{"formula": "YAsS", "sg": "Pnma", "case": "(010) surface, 9.4 Å film", "xc": "DFT-r2SCAN", "remark": "doubtful", "work function [eV]": 4.60}
{"formula": "AlIrMnNb", "sg": "F-43m, no. 216", "case": "(110) surface, 6.4 Å thin film", "xc": "DFT-r2SCAN", "remark": "doubtful", "work function [eV]": 4.51}
{"formula": "GaTi₂", "sg": "Cmcm, no. 63", "case": "(001) surface, 4.5 Å thin film", "xc": "r2SCAN+SOC", "work function [eV]": 4.46}
{"formula": "NRhZr₃", "sg": "Cmcm, no. 63", "case": "(110) surface, 6.2 Å thin film", "xc": "DFT-PBEsol", "work function [eV]": 3.07}